## monoclinic As2Se3 (space group P21/c), electrons
HSE06+SOC results
S (900 K, doping 1e+18 cm⁻³): -724 uV/K
S (900 K, doping 1e+19 cm⁻³): -526 uV/K
S (900 K, doping 1e+20 cm⁻³): -327 uV/K
S (900 K, doping 1e+21 cm⁻³): -133 uV/K

## MgAgAs-type LuNiSb, holes
r2SCAN+SOC results
remark: The undoped crystal's own electrons and holes change the coefficient by 10 μV/K or more up to 10¹⁸ per cm³ at 300 K, up to 10¹⁹ at 600 K and up to 10²⁰ at 900 K, and the second set's often at heavier doping and lower temperature too. Those values hang on the gap, and on giving electrons and holes the same relaxation time. HSE06 gives these bands a gap of 0.31 eV
peak thermoelectric power factor per relaxation time at 300 K: 10 ×10¹⁰ W/(m K² s)
peak thermoelectric power factor per relaxation time at 600 K: 27 ×10¹⁰ W/(m K² s)
peak thermoelectric power factor per relaxation time at 900 K: 46 ×10¹⁰ W/(m K² s)

## Cu2NiSnO4 (space group No. 10)
r2SCAN+U results
rms vibrational amplitude of Cu in the a direction at 298 K: 0.129 Å
rms displacement of Cu along the b axis at 298 K: 0.127 Å
rms displacement of Cu along c at 298 K: 0.073 Å
rms vibrational amplitude of Ni in the a direction at 298 K: 0.064 Å
rms displacement of Ni along the b axis at 298 K: 0.069 Å
rms displacement of Ni along c at 298 K: 0.077 Å

## CaCl2-type CaBr2 (space group Pnnm)
r2SCAN and r2SCAN+rVV10 results
high-frequency relative permittivity: 3.07
ionic part of the relative permittivity: 3.67
refractive index (RI): 1.75
Δn: 0.021
reflectance in the transparent region below the gap: 0.075
electronic polarizability: 9.39 Å³ per formula unit

## HfVSi2O7 (space group No. 5), for T = 300 K
r2SCAN+U results
κph ∥ a: 6.5 W/(m·K)
phonon thermal conductivity along b: 7.7 W/(m·K)
lattice thermal conductivity κl in the c direction: 7.8 W/(m·K)

## Zr6FeTe2 (space group No. 189)
r2SCAN results
rms vibrational amplitude of zirconium along a single axis at T = 0 K: 0.038 Å
rms vibrational amplitude of iron along a single axis at T = 0 K: 0.046 Å
rms vibrational amplitude of tellurium along a single axis at T = 0 K: 0.033 Å

## ZnInGaSeS3 (space group No. 1)
r2SCAN results
total (electronic + ionic) dielectric constant: 9.1

## Ti3C2O (space group C2/m)
r2SCAN results
temperature coefficient of resistance (TCR) at 300 K: 0.49 % per K
ρ(77 K): 0.81 μΩ-cm
lowest 8 nm nanowire resistivity among the three axes at 300 K: 30 μΩ-cm
current-weighted carrier mean free path ℓ (300 K): 7.1 nm
Drude momentum relaxation time at 300 K: 13 fs
electronic contribution to the thermal conductivity at 300 K (Wiedemann–Franz law): 42 W/(m·K)